Task: estimate the harmonic transition-state theory on r2SCAN+rVV10//rev-vdW-DF2 result for the reaction CHC(O)CHC(CH)O* + O* → CHC(O)CC(CH)O* + OH* on the Ir(100) surface (remark: the same calculation in rev-vdW-DF2 missed its lab check on barriers).
Answer: log10 of the forward rate constant in s⁻¹ (200 °C, per site at unit coverages) -3.2, log10 of the forward rate constant in s⁻¹ (300 °C, per site at unit coverages) -0.3, log10 of the forward rate constant in s⁻¹ (400 °C, per site at unit coverages) 1.7 and log10 of the backward rate constant in s⁻¹ (300 °C, per site at unit coverages) -4.9

Task: estimate the harmonic transition-state theory on RPBE//rev-vdW-DF2 result for the reaction Rh(hfac)* → Rh(CF3C(O)CC(CF3)O)* + H* on Rh(100) (hfac: hexafluoroacetylacetonate) (remark: a bond is so stretched that an adsorbate may be little more than its pieces; the barrier may be far too high, as the path may not begin at the reactant's lowest pose).
Answer: log10 of the forward rate constant in s⁻¹ (200 °C) 6.6, log10 of the forward rate constant in s⁻¹ (300 °C) 7.7 and log10 of the forward rate constant in s⁻¹ (400 °C) 8.5

Task: estimate the harmonic transition-state theory on r2SCAN+rVV10//rev-vdW-DF2 result for the reaction MoF5* → MoF4* + F* on Mo(110) precovered with 10.7 CO per nm² (1.12 nm² cell) (remark: the same calculation in rev-vdW-DF2 missed its lab check on clean surfaces' barriers; may be too fast, as any rise to the separated fragments isn't counted).
Answer: log10 of the forward rate constant in s⁻¹ (200 °C) 8.2, log10 of the forward rate constant in s⁻¹ (300 °C) 8.9 and log10 of the forward rate constant in s⁻¹ (400 °C) 9.5

Task: estimate the harmonic transition-state theory on rev-vdW-DF2 result for Si2Cl6* → SiCl2SiCl3* + Cl* on NiSi(111) (Ni/Si-terminated) with 1.9 nm⁻² of preadsorbed N,N'-dimethylacetamidinate (1.54 nm² cell, Me-amd: N,N'-dimethylacetamidinate) (remark: this method missed its lab check on clean surfaces' barriers; the search may have missed a lower arrangement of the layer; may be too fast, as any rise to the separated fragments isn't counted).
Answer: log10 of the forward rate constant in s⁻¹ (200 °C) 7.4, log10 of the forward rate constant in s⁻¹ (300 °C) 8.3, log10 of the forward rate constant in s⁻¹ (400 °C) 9.0 and log10 of the reaction probability per collision from the gas (300 °C, if the layer doesn't block it) -3.3

Task: estimate the harmonic transition-state theory on r2SCAN+rVV10//rev-vdW-DF2 result for the reaction CoH(PF3)3* → Co(PF3)3* + H* on Co/Si-terminated CoSi2(110) (remark: the same calculation in rev-vdW-DF2 missed its lab check on barriers).
Answer: log10 of the forward rate constant in s⁻¹ (200 °C) 10.8, log10 of the forward rate constant in s⁻¹ (300 °C) 11.3, log10 of the forward rate constant in s⁻¹ (400 °C) 11.7 and log10 of the backward rate constant in s⁻¹ (300 °C, per site at unit coverages) 8.4

Task: estimate the harmonic transition-state theory on r2SCAN+rVV10//rev-vdW-DF2 result for the Al(C2H5)3 + RuCl4 → Al(C2H5)3Cl + RuCl3 reaction with all species adsorbed on Al/Ru-terminated RuAl(110) (remark: the same calculation in rev-vdW-DF2 missed its lab check on barriers; close to its periodic image, so may depend on the cell's size; the path's real top is probably higher; only an estimate, as no saddle converged; the slab's lower magnetic state isn't used; further bonds break past the saddle).
Answer: log10 of the forward rate constant in s⁻¹ (200 °C, per site at unit coverages) -7.9, log10 of the forward rate constant in s⁻¹ (300 °C, per site at unit coverages) -4.2 and log10 of the forward rate constant in s⁻¹ (400 °C, per site at unit coverages) -1.7

Task: estimate the harmonic transition-state theory on r2SCAN+rVV10//rev-vdW-DF2 result for splitting of chemisorbed Al(CH3)2F into adsorbed Al(CH3)2 and a fluorine adatom on Al-terminated NiAl(100) (remark: the same calculation in rev-vdW-DF2 missed its lab check on barriers).
Answer: log10 of the forward rate constant in s⁻¹ (200 °C) 7.6, log10 of the forward rate constant in s⁻¹ (300 °C) 8.7, log10 of the forward rate constant in s⁻¹ (400 °C) 9.5, log10 of the backward rate constant in s⁻¹ (300 °C, per site at unit coverages) 6.3 and log10 of the reaction probability per collision from the gas (300 °C) 0.0

Q: What does harmonic transition-state theory on r2SCAN+rVV10//rev-vdW-DF2 give for the loss of one F atom from adsorbed CF2 to the Pt(111) surface, leaving CF* and F* (remark: the same calculation in rev-vdW-DF2 missed its lab check on barriers)?
A: The log10 of the forward rate constant in s⁻¹ (200 °C) is 5.5, the log10 of the forward rate constant in s⁻¹ (300 °C) is 6.8, the log10 of the forward rate constant in s⁻¹ (400 °C) is 7.8 and the log10 of the backward rate constant in s⁻¹ (300 °C, per site at unit coverages) is 5.5.

Q: What does harmonic transition-state theory on r2SCAN+rVV10//rev-vdW-DF2 give for Ta(CH3)3Cl2* + H* → Ta(CH3)3Cl* + HCl* on the N-terminated ε-TaN(10-11) surface (remark: the same calculation in rev-vdW-DF2 missed its lab check on barriers; a much lower path may exist; only an estimate, as no saddle converged; a reactant or product has no intact minimum)?
A: The log10 of the forward rate constant in s⁻¹ (200 °C, per site at unit coverages) is -15.5, the log10 of the forward rate constant in s⁻¹ (300 °C, per site at unit coverages) is -10.3 and the log10 of the forward rate constant in s⁻¹ (400 °C, per site at unit coverages) is -6.7.

Task: estimate the harmonic transition-state theory on r2SCAN+rVV10//rev-vdW-DF2 result for the reaction Ni(CH2CHCH2)(Cp)* → Ni(cyclo[CCHCHCHCH])(CH2CHCH2)* + H* on Ni-terminated δ-Ni2Si(100) (axes b < a < c) precovered with 2.9 N(CH3)2 per nm² (1.05 nm² cell) (remark: the same calculation in rev-vdW-DF2 missed its lab check on clean surfaces' barriers; the layer rearranges into a higher form than its reference, and a lower one may exist; an adsorbate's ring lies on the surface, and has nearly left its metal; may be too fast, as any rise to the separated fragments isn't counted).
Answer: log10 of the forward rate constant in s⁻¹ (200 °C) 6.5, log10 of the forward rate constant in s⁻¹ (300 °C) 7.9 and log10 of the forward rate constant in s⁻¹ (400 °C) 8.9

Q: What does harmonic transition-state theory on optB88-vdW//rev-vdW-DF2 give for the reaction Ru(CH2CHCH2)2(cod)* → Ru(CH2CHCH2)2* + cod* on Ru(0001) precovered with 7.5 O per nm² (1.59 nm² cell, cod: 1,5-cyclooctadiene) (remark: the same calculation in rev-vdW-DF2 missed its lab check on clean surfaces' barriers; may be too fast, as any rise to the separated fragments isn't counted)?
A: The log10 of the forward rate constant in s⁻¹ (200 °C) is -3.1, the log10 of the forward rate constant in s⁻¹ (300 °C) is -0.2, the log10 of the forward rate constant in s⁻¹ (400 °C) is 1.8 and the log10 of the reaction probability per collision from the gas (300 °C, if the layer doesn't block it) is -3.4.

Q: What does harmonic transition-state theory on rev-vdW-DF2 give for SiClI2(ads) → SiI2(ads) + Cl(ads) on tetragonal MoSi2(110) (Mo/Si termination) (remark: this method missed its lab check on barriers)?
A: The log10 of the forward rate constant in s⁻¹ (200 °C) is 6.8, the log10 of the forward rate constant in s⁻¹ (300 °C) is 7.8, the log10 of the forward rate constant in s⁻¹ (400 °C) is 8.5 and the log10 of the backward rate constant in s⁻¹ (300 °C, per site at unit coverages) is 7.5.

Task: estimate the harmonic transition-state theory on r2SCAN+rVV10//rev-vdW-DF2 result for the reaction Cu(P(CH3)3)(Cp)* → Cu(Cp)* + P(CH3)3* on Al-terminated θ-CuAl2(001) precovered with 3.3 (Cp) per nm² (1.83 nm² of surface per periodic cell) (remark: the same calculation in rev-vdW-DF2 missed its lab check on clean surfaces' barriers; the barrier may be far too high, as the path may not begin at the reactant's lowest pose; the layer rearranges into a higher form than its reference, and a lower one may exist; the search may have missed a lower arrangement of the layer; may be too fast, as any rise to the separated fragments isn't counted).
Answer: log10 of the forward rate constant in s⁻¹ (200 °C) -2.7, log10 of the forward rate constant in s⁻¹ (300 °C) -0.3, log10 of the forward rate constant in s⁻¹ (400 °C) 1.5 and log10 of the reaction probability per collision from the gas (300 °C, if the layer doesn't block it) -11.9

Q: What does harmonic transition-state theory on r2SCAN+rVV10//rev-vdW-DF2 give for the reaction Ti(C6H6)2* → Ti(cyclo[CCHCHCHCHCH])(C6H6)* + H* on Si/Ti-terminated Ti5Si3(0001) (remark: the same calculation in rev-vdW-DF2 missed its lab check on barriers; run without spin, with rev-vdW-DF2's change with spin added; the program warned about an electronic state)?
A: The log10 of the forward rate constant in s⁻¹ (200 °C) is 13.0, the log10 of the forward rate constant in s⁻¹ (300 °C) is 13.0, the log10 of the forward rate constant in s⁻¹ (400 °C) is 13.0, the log10 of the backward rate constant in s⁻¹ (300 °C, per site at unit coverages) is -12.4 and the log10 of the reaction probability per collision from the gas (300 °C) is 0.0.

Task: estimate the harmonic transition-state theory on RPBE//rev-vdW-DF2 result for Al(acac)(CH3)2* → Al(acac)(CH3)* + CH3* on Cu(111) (acac: acetylacetonate) (remark: the reactant is unbound in this method, so this means little).
Answer: log10 of the forward rate constant in s⁻¹ (200 °C) -0.9, log10 of the forward rate constant in s⁻¹ (300 °C) 1.3 and log10 of the forward rate constant in s⁻¹ (400 °C) 2.8

Task: estimate the harmonic transition-state theory on rev-vdW-DF2 result for the elementary step Si2H6* → H* + SiH3SiH2* on an Si-terminated MnP-type RhSi(011) slab (lattice setting b < a < c) carrying 12.6 preadsorbed Si per nm² (1.58 nm² of surface per periodic cell) (remark: this method missed its lab check on clean surfaces' barriers; the search may have missed a lower arrangement of the layer).
Answer: log10 of the forward rate constant in s⁻¹ (200 °C) 8.6, log10 of the forward rate constant in s⁻¹ (300 °C) 9.1, log10 of the forward rate constant in s⁻¹ (400 °C) 9.4, log10 of the backward rate constant in s⁻¹ (300 °C, per site at unit coverages) 3.1 and log10 of the reaction probability per collision from the gas (300 °C) -2.3

Q: What does harmonic transition-state theory on RPBE//rev-vdW-DF2 give for the reaction ZrF4* + AlH2* → AlH2F* + ZrF3* on Al-terminated D023-ZrAl3(110)?
A: The log10 of the forward rate constant in s⁻¹ (200 °C, per site at unit coverages) is 6.3, the log10 of the forward rate constant in s⁻¹ (300 °C, per site at unit coverages) is 7.5, the log10 of the forward rate constant in s⁻¹ (400 °C, per site at unit coverages) is 8.4 and the log10 of the backward rate constant in s⁻¹ (300 °C, per site at unit coverages) is 9.7.

Task: estimate the harmonic transition-state theory on rev-vdW-DF2 result for the reaction H2* → 2 H* on Si-terminated PtSi(011) (axes b < a < c) precovered with 11.4 F per nm² (1.58 nm² of surface per periodic cell) (remark: this method missed its lab check on clean surfaces' barriers; the surface itself rearranges; the layer rearranges into a lower form than its reference; an adsorbed state may be short-lived; the layer has a lower arrangement that the search missed; counts from the reactant's rearranged layer; the search may have missed a lower arrangement of the layer; may include a further rebuilding of the surface; the layer is metastable).
Answer: log10 of the forward rate constant in s⁻¹ (200 °C) -3.8, log10 of the forward rate constant in s⁻¹ (300 °C) -1.4 and log10 of the forward rate constant in s⁻¹ (400 °C) 0.3

Task: estimate the harmonic transition-state theory on RPBE//rev-vdW-DF2 result for the surface reaction N(CH3)2* → CH3NCH2* + H* over η2-CuAl(001) (Al/Cu termination, b < c < a setting) (remark: the barrier may be too low, as DFT didn't follow the whole path).
Answer: log10 of the forward rate constant in s⁻¹ (200 °C) 5.6, log10 of the forward rate constant in s⁻¹ (300 °C) 6.9, log10 of the forward rate constant in s⁻¹ (400 °C) 7.9 and log10 of the backward rate constant in s⁻¹ (300 °C, per site at unit coverages) 8.1

Task: estimate the harmonic transition-state theory on optB88-vdW//rev-vdW-DF2 result for the reaction HfI2* → HfI* + I* on Hf/N-terminated HfN(100) (remark: the same calculation in rev-vdW-DF2 missed its lab check on barriers; the saddle has no imaginary mode on a rigid slab).
Answer: log10 of the forward rate constant in s⁻¹ (200 °C) 4.3, log10 of the forward rate constant in s⁻¹ (300 °C) 5.7, log10 of the forward rate constant in s⁻¹ (400 °C) 6.7 and log10 of the backward rate constant in s⁻¹ (300 °C, per site at unit coverages) 11.1

Task: estimate the harmonic transition-state theory on optB88-vdW//rev-vdW-DF2 result for the reaction Mo((CH3)3CN)2(N(CH3)2)2* → Mo((CH3)3CN)(N(CH3)2)2* + (CH3)3CN* on Si-terminated Mo3Si(110) (remark: the same calculation in rev-vdW-DF2 missed its lab check on barriers; the barrier may be far too high, as the path may not begin at the reactant's lowest pose).
Answer: log10 of the forward rate constant in s⁻¹ (200 °C) -2.3, log10 of the forward rate constant in s⁻¹ (300 °C) 0.2 and log10 of the forward rate constant in s⁻¹ (400 °C) 2.0

Task: estimate the harmonic transition-state theory on optB88-vdW//rev-vdW-DF2 result for the reaction Sc(acac)3* → Sc(acac)2* + acac* on Al/Sc-terminated Al3Sc(111) precovered with 2.5 CH3CH(CH2)CH3 per nm² (2.03 nm² cell, acac: acetylacetonate) (remark: the same calculation in rev-vdW-DF2 missed its lab check on clean surfaces' barriers; the layer rearranges into a higher form than its reference, and a lower one may exist; no saddle, and the path may rise further; may be too fast, as any rise to the separated fragments isn't counted).
Answer: log10 of the forward rate constant in s⁻¹ (200 °C) -6.8, log10 of the forward rate constant in s⁻¹ (300 °C) -3.2, log10 of the forward rate constant in s⁻¹ (400 °C) -0.7 and log10 of the reaction probability per collision from the gas (300 °C, if the layer doesn't block it) -1.9

Task: estimate the harmonic transition-state theory on rev-vdW-DF2 result for the step SiCH3* + H* → CH4* + Si* on Si-terminated HfSi(210) with axes ordered b < c < a (remark: this method missed its lab check on barriers; a lower path, on which other bonds change too, may exist).
Answer: log10 of the forward rate constant in s⁻¹ (200 °C, per site at unit coverages) -7.7, log10 of the forward rate constant in s⁻¹ (300 °C, per site at unit coverages) -4.1, log10 of the forward rate constant in s⁻¹ (400 °C, per site at unit coverages) -1.5 and log10 of the backward rate constant in s⁻¹ (300 °C, per site at unit coverages) -6.9

Task: estimate the harmonic transition-state theory on RPBE//rev-vdW-DF2 result for cleavage of the AlH–acac bond of adsorbed AlH(acac) on the Al-terminated (10-11) surface of Ni2Al3 (acac: acetylacetonate).
Answer: log10 of the forward rate constant in s⁻¹ (200 °C) 2.1, log10 of the forward rate constant in s⁻¹ (300 °C) 4.1, log10 of the forward rate constant in s⁻¹ (400 °C) 5.5 and log10 of the backward rate constant in s⁻¹ (300 °C, per site at unit coverages) 4.5